r²SCAN gives rhombohedral Os4GeSi3(01-15) surface [R-3m] a workfunction of 4.8 eV. r²SCAN predicts that monoclinic CoFeSi2(10-2) surface [P2_1] has a workfunction of 4.6 eV.